formula & symmetry & system & method & remark & result \\
\hline
hexagonal Ag$_{4}$Pt$_{2}$GaGe & P$\bar{6}$m2 & - & WC & - & DOS near E$_{F}$ (about ±0.2 eV) 0.423 states/eV per atom \\
tetragonal RuRh$_{2}$Zn & P4/mmm & - & SCAN & - & DOS near E$_{F}$ (about ±0.2 eV) 0.606 states/eV per atom; avg. Fermi velocity v$_{F}$ 4.848 10⁵ m/s \\
hexagonal HfNiP & P$\bar{6}$m2 & biaxial ε$_{∥}$ = -2.4%, (0001) plane & r²SCAN-L & - & DOS near E$_{F}$ (about ±0.2 eV) 0.515 states/eV per atom; avg. Fermi velocity v$_{F}$ 4.436 10⁵ m/s; elastic strain energy 22.30 meV per atom; average in-plane normal stress (+ tensile, − compressive) -10.72 GPa \\
hexagonal Lu$_{4}$C$_{2}$SSe & P$\bar{6}$m2 & using the Sc$_{4}$C$_{2}$SSe cell parameters & r2SCAN meta-GGA & doubtful: the average over energy may be far from the value at the Fermi level itself, and can even change the other way & DOS near E$_{F}$ (about ±0.2 eV) 0.071 states/eV per atom \\
tetragonal PrAgGa$_{2}$Al & I$\bar{4}$m2 & - & DFT (PBEsol) & - & DOS near E$_{F}$ (about ±0.2 eV) 1.698 states/eV per atom; spin polarization near E$_{F}$ 83.65 %; maximum site-projected spin moment 2.116 μB \\
orthorhombic Mo$_{2}$In$_{3}$Sb & Fmm2 & - & HSE06 hybrid DFT & - & DOS near E$_{F}$ (about ±0.2 eV) 0.254 states/eV per atom; Hill-averaged shear modulus G$_{H}$ 62.64 GPa; isotropic Young's modulus in the Voigt–Reuss–Hill (VRH) scheme 156.0 GPa; Hill-averaged Poisson ratio 0.245; polycrystalline longitudinal sound velocity 4.639 km s⁻¹; transverse elastic wave velocity in the polycrystal 2.695 km s⁻¹ \\
tetragonal CaZn$_{2}$In & P4/mmm & using the CaAu$_{2}$In cell parameters & DFT (PBEsol) & - & DOS near E$_{F}$ (about ±0.2 eV) 0.522 states/eV per atom; avg. Fermi velocity v$_{F}$ 7.709 10⁵ m/s; ħω_p (directional average) 7.528 eV; ħω_p,ab 7.132 eV; intraband plasma frequency ω$_{p}$ (E ∥ c) 8.263 eV; direction-averaged ρλ 8.394 10⁻¹⁶ Ω m² \\
Sr4As2N & I4/mmm & - & r2SCAN meta-GGA & doubtful: the average over energy may be far from the value at the Fermi level itself, and can even change the other way & DOS near E$_{F}$ (about ±0.2 eV) 0.680 states/eV per atom \\
tetragonal HgSn$_{4}$SeTe$_{4}$ & I4mm & - & HSE06 hybrid DFT & - & DOS near E$_{F}$ (about ±0.2 eV) 0.220 states/eV per atom \\
orthorhombic TaRuAl & Cmcm & - & HSE06 hybrid DFT & - & DOS near E$_{F}$ (about ±0.2 eV) 0.255 states/eV per atom \\
Ta2AuAl & Cmm2 & on the lattice of Ta2AuZn & HSEsol+SOC & - & DOS near E$_{F}$ (about ±0.2 eV) 0.344 states/eV per atom; avg. Fermi velocity v$_{F}$ 5.388 10⁵ m/s \\
TiMoSi2 & Immm & - & HSE12+SOC & - & DOS near E$_{F}$ (about ±0.2 eV) 0.403 states/eV per atom; avg. Fermi velocity v$_{F}$ 6.716 10⁵ m/s \\
orthorhombic In$_{2}$Au$_{4}$SbBi & Fmmm & - & MVS & doubtful & DOS near E$_{F}$ (about ±0.2 eV) 0.437 states/eV per atom \\
ScZr3N & Pm-3m & - & r²SCAN+rVV10 & - & DOS near E$_{F}$ (about ±0.2 eV) 0.887 states/eV per atom \\
orthorhombic TiIr & Cmcm & - & OFR2 & - & DOS near E$_{F}$ (about ±0.2 eV) 0.824 states/eV per atom \\
trigonal HfPt$_{2}$Se$_{5}$Te & P3m1 & under biaxial strain of -2.4% in the (0001) plane, other dimensions fixed & rev-vdW-DF2 & - & DOS near E$_{F}$ (about ±0.2 eV) 0.113 states/eV per atom \\